Q: What does MACE-MPA-0 (machine-learned potential) give for lead cadmium sulfide (Pb3Cd2S5) (space group I4/mmm)?
A: The lowest optical phonon at the zone centre (negative if imaginary) is -83.78 cm⁻¹.